Calculated properties

InAlBi₂ (#166) was studied in DFT (PBE), where its density of states within about 0.2 eV of the Fermi level equals 0.614 states/eV per atom and its mean Fermi velocity equals 8.148 10⁵ m/s.
rock-salt HfN (#225) (under biaxial strain of +1.5% in the (001) plane) was studied in DFT-LDA, where its density of states within about 0.2 eV of the Fermi level equals 0.296 states/eV per atom, its mean Fermi velocity equals 11.01 10⁵ m/s, its energy relative to the unstrained cell equals 11.21 meV/atom and its mean in-plane stress, positive in tension equals 10.31 GPa.
Within PBE+D3(BJ), Ag₂CuAl (#123) (at a pressure of 4 GPa) is found to have a density of states within about 0.2 eV of the Fermi level of 0.281 states/eV per atom and a mean Fermi velocity of 11.06 10⁵ m/s.
Within TPSS, CrFeB4 (P-6m2) (+2% uniaxial strain along [1-100]) is found to have a density of states within about 0.2 eV of the Fermi level of 0.467 states/eV per atom.
Within r2SCAN meta-GGA, MnNbAs₂ (#164) (under biaxial strain of -2% in the (0001) plane) is found to have a density of states within about 0.2 eV of the Fermi level of 0.566 states/eV per atom, a mean Fermi velocity of 3.641 10⁵ m/s, a spin polarisation near the Fermi level of -27.58 % and a largest spin moment on one atom of 2.851 μB.
Ni₃Au (#166) ([11̄00], [112̄0] shear strain component = +2.25%) was studied in r2SCAN meta-GGA, where its density of states within about 0.2 eV of the Fermi level equals 0.939 states/eV per atom, its mean Fermi velocity equals 3.455 10⁵ m/s, its spin polarisation near the Fermi level equals -69.72 % and its largest spin moment on one atom equals 0.838 μB.
Sn2S2SeTe (P3m1) (+2.25% shear strain between [11-20] and [1-100]) was studied in DFT-LDA, where its density of states within about 0.2 eV of the Fermi level equals 0.241 states/eV per atom.
Co₂AgCu (#187) (keeping the Co₂AgAl lattice) was studied in WC, where its density of states within about 0.2 eV of the Fermi level equals 1.117 states/eV per atom, its mean Fermi velocity equals 2.804 10⁵ m/s, its spin polarisation near the Fermi level equals -71.38 % and its largest spin moment on one atom equals 1.748 μB.
TiNbRh₄ (#216) was studied in TPSS, where its density of states within about 0.2 eV of the Fermi level equals 1.439 states/eV per atom.
Within r2SCAN meta-GGA, Ta₄NbC₅ (#139) is found to have a density of states within about 0.2 eV of the Fermi level of 0.309 states/eV per atom.
InPbS (R-3m) was studied in DFT-LDA, where its density of states within about 0.2 eV of the Fermi level equals 0.497 states/eV per atom.
Within DFT (PBEsol), TiNbMo₂N₄ (#8) (at a pressure of 4.5 GPa) is found to have a density of states within about 0.2 eV of the Fermi level of 0.439 states/eV per atom.
SiSn (P3m1) was studied in SCAN, where its density of states within about 0.2 eV of the Fermi level equals 0.158 states/eV per atom.
Within DFT (PBEsol), RuPtNi₆ (#25) is found to have a density of states within about 0.2 eV of the Fermi level of 1.628 states/eV per atom, a spin polarisation near the Fermi level of -28.83 % and a largest spin moment on one atom of 0.812 μB.
Within SCAN, LiIn3 (Pm-3m) (remark: doubtful) is found to have a density of states within about 0.2 eV of the Fermi level of 0.362 states/eV per atom and a mean Fermi velocity of 12.53 10⁵ m/s.
Within DFT (PBE), TiNbCr₂C₂ (#99) (keeping the TiWCr₂C₂ lattice) is found to have a density of states within about 0.2 eV of the Fermi level of 0.408 states/eV per atom.
Within rSCAN, SrCaCr₂Bi₄ (#99) (remark: not the ground state; doubtful) is found to have a density of states within about 0.2 eV of the Fermi level of 0.397 states/eV per atom.
A sheet of CuI₂ was studied in r2SCAN meta-GGA, where its density of states within about 0.2 eV of the Fermi level equals 0.816 states/eV per atom.
Within PBE+D3(BJ), CuBi₂TiO₆ (#99) is found to have a density of states within about 0.2 eV of the Fermi level of 0.280 states/eV per atom, a spin polarisation near the Fermi level of -98.92 % and a largest spin moment on one atom of 0.604 μB.
TiNbO₄ (#119) was studied in r2SCAN meta-GGA, where its density of states within about 0.2 eV of the Fermi level equals 0.425 states/eV per atom, its spin polarisation near the Fermi level equals 78.52 % and its largest spin moment on one atom equals 0.506 μB.
Within DFT (PBEsol), Li₃Al (#139) is found to have a density of states within about 0.2 eV of the Fermi level of 0.388 states/eV per atom and a mean Fermi velocity of 6.968 10⁵ m/s.
Sb₂Te₃ (#15) (at a pressure of 2 GPa) was studied in r2SCAN+rVV10, where its density of states within about 0.2 eV of the Fermi level equals 0.372 states/eV per atom.
Within r2SCAN meta-GGA, In₃GaS₄ (#65) is found to have a density of states within about 0.2 eV of the Fermi level of 0.303 states/eV per atom.
TiMoN₂ (#187) was studied in DFT (PBEsol), where its density of states within about 0.2 eV of the Fermi level equals 0.480 states/eV per atom.